[DFT (r2SCAN)] Ti2Ru3Ga(10-10) slab (P-3m1, trigonal), 7.4 Å thick: surface energy per unit area = 2.75 J m-2
[DFT (r2SCAN)] SnGe5 (C2221, orthorhombic): electronic density of states near the Fermi level (within about 0.4 eV) = 0.035 states/eV per atom
[hybrid DFT (HSE06)] Mg5YAg6 (P2/m), (001) surface, 21.3 Å film: vacuum work function = 4.05 eV
[DFT (r2SCAN)] CrMn2Pt (P4/mmm), neutral Pt vacancy, 32-atom cell: mean radial displacement of the defect's first coordination shell (positive outward) = 0.021 Å, largest displacement magnitude among host-lattice atoms = 0.047 Å
[HSE12s] BaIrPdO6(11-20) slab (P312, trigonal), 7.8 Å thick (remark: doubtful: this k-mesh is coarse for a metal): E_vac − E_VBM = 6.59 eV
[DFT (r2SCAN)] In3AlAs2Sb2 (Fmm2), neutral As-on-Al antisite, 32-atom cell, from the pure elements: formation energy E_f = 2.01 eV
[DFT (r2SCAN)] CsPdCl3(110) slab (Ibam, orthorhombic), 8.3 Å thick: surface energy per unit area = 0.18 J m-2
[hybrid DFT (HSE06)] HfZrAs2S2 (Imm2): electronic density of states near the Fermi level (within about 0.2 eV) = 0.148 states/eV per atom
[SevenNet-0 (machine-learned potential)] MgHfNi (P-62m): volume per atom = 17.0 Å³/atom
[DFT (r2SCAN)] Zr6BI12 (R-3, rhombohedral), neutral Zr monovacancy (V_Zr), 38-site supercell: electronic density of states near the Fermi level (within about 0.4 eV) = 0.173 states/eV per atom
[HLE16] Sr2La3ScSn2O12 (R3, rhombohedral) (remark: doubtful): hole eff. mass (directional harmonic avg.) = 3.554 m₀
[DFT (PBEsol)] D022 VPt3(100) slab, 3.8 Å thick: surface energy per unit area = 2.52 J m-2
[DFT (PBEsol)] SrYCuS3 (P21/m, monoclinic) (remark: doubtful): hole eff. mass (directional harmonic avg.) = 0.996 m₀
[hybrid DFT (HSE06)] Au7In6Sn2 (R3), Ge substituting for Sn (10-fold site), 1 in 4: electronic density of states near the Fermi level (within about 0.4 eV) = 0.297 states/eV per atom
[DFT-LDA] CaNb2Ir2 (I4/mmm, tetragonal): electronic density of states near the Fermi level (within about 0.4 eV) = 0.524 states/eV per atom
[PET-MAD-S 1.6 (machine-learned potential)] BaLa2Se3(10-10) slab (P-3m1, trigonal), 3.8 Å thick: surface energy per unit area = 1.04 J m-2
[SG4] IrPTe (P213), (001) surface, 9.0 Å film: E_vac − E_VBM = 4.76 eV
[HSEsol] Sc2GeTe4(100) slab (I-4m2, tetragonal), 5.8 Å thick: E_vac − E_VBM = 5.35 eV
[hybrid DFT (HSE06)] barium silicide (C2/m, monoclinic), Ge-on-Si substitution (Ge_Si) (site 2 of 2), 1 in every 16 substituted: substitution energy E_sub = -0.17 eV
[HSEsol] Sc3Si (Pnma, orthorhombic): electronic density of states near the Fermi level (within about 0.4 eV) = 0.780 states/eV per atom
[HISS] B4P2AsSb(11-20) slab (R3m, rhombohedral), 8.4 Å thick (remark: doubtful: it includes the strain energy of another functional's geometry): surface energy per unit area = 1.51 J m-2
[hybrid DFT (HSE06)] HgZn3STe3(010) slab (Amm2, orthorhombic), 8.5 Å thick: calculated energy band gap = 1.06 eV
[DFT-LDA] MgY3Ag4 (P4/mmm, tetragonal), Cu-on-Ag substitution (Cu_Ag), 1 in every 16 substituted: electronic density of states near the Fermi level (within about 0.4 eV) = 0.759 states/eV per atom
[hybrid DFT (HSE06)] Ba2IrCu (R3m, rhombohedral), neutral Cu monovacancy (V_Cu), 28-atom host supercell, chemical potentials taken from the elemental phases (remark: doubtful: it includes the strain energy of another functional's geometry): formation energy E_f = 0.93 eV
[DFT (PBEsol)] TiMnCoGe (F-43m, cubic): polycrystalline longitudinal elastic wave velocity vl = 6.775 km s⁻¹, transverse sound velocity vt of the polycrystalline aggregate = 3.803 km s⁻¹, θD from elastic constants = 551.6 K
[DFT (PBEsol)] In2Ga2SeS3 (Fmm2) (remark: doubtful: the cell and its end members may not have kept one structure): E_mix (ref. InGaSe2 and InGaS2, both I4/mcm) = 3.178 meV per atom
[hybrid DFT (HSE06)] WMoS2Se2, N substituting for S (next to 2 Mo and 1 W) in a sheet, 1 in 12: calculated largest spacing between adjacent energy levels near the Fermi level = 1.147 eV, net magnetic moment of the simulation cell (spin only) = 1 Bohr magnetons, largest local magnetic moment (spin contribution) = 0.274 Bohr magnetons
[DFT (PBEsol)] SrGd2Al2O7 (I4/mmm, tetragonal), neutral Al monovacancy (V_Al), 48-site supercell: net magnetic moment of the simulation cell (spin only) = 53 Bohr magnetons, largest local magnetic moment (spin contribution) = 6.832 Bohr magnetons
[DFT (PBEsol)] LaBiO4 (P21/c), Ge substituting for Bi, 1 in 4: net magnetic moment of the simulation cell (spin only) = 1 Bohr magnetons, largest local magnetic moment (spin contribution) = 0.171 Bohr magnetons
[DFT (PBEsol)] RhPt2(101) slab (I41/amd, tetragonal), 7.6 Å thick: electronic density of states near the Fermi level (within about 0.2 eV) = 1.738 states/eV per atom
[DFT (PBEsol)] PdNiCu4, slab cut parallel to the (110) plane, roughly 9 Å in thickness, outermost Cu sites occupied by Au: calculated energy band gap = 0.00 eV
[PBEsol+DMFT] Cs2PdI2Br4 (I4/mmm, tetragonal), neutral I antisite on the Br site (I_Br), 36-site supercell: largest persistent d-electron local moment in the paramagnet = 0.020 Bohr magnetons, max. instantaneous d moment = 0.864 Bohr magnetons